DFT results

| Crystal | Case | Functional | Remark | Result |
|---|---|---|---|---|
| AlN (aluminum nitride) | Ga replacing Al adjacent to a N-site vacancy, charge -2, spin 1/2, about Cs symmetry, nucleus: Al with 3 N at 1.94 to 1.96 Å, 2.71 Å from the atom with the most spin, mean of 2 alike | HSE | - | quadrupole coupling eQVzz/h of ²⁷Al 6.52 MHz; field-gradient asymmetry η 0.87; net spin on the atom (in its Voronoi cell) 0.178 electrons; net s spin on the atom (in its PAW sphere) 0.036 electrons; net p spin on the atom (in its PAW sphere) 0.041 electrons; net d spin on the atom (in its PAW sphere) 0.006 electrons |
| GaN (gallium nitride) | B replacing Ga adjacent to Sc replacing Ga, charge 0, atom: Sc with 4 N at 2.05 to 2.10 Å, part of the defect | r2SCAN ΔSCF | such values missed their lab check, which had only other elements | core-level Sc 2p binding-energy shift (relative to Sc on Ga's site at charge 0) 0.11 eV; initial-state part of the Sc 2p shift (relative to Sc on Ga's site at charge 0) 0.16 eV; final-state (screening) part of the Sc 2p shift (relative to Sc on Ga's site at charge 0) -0.05 eV |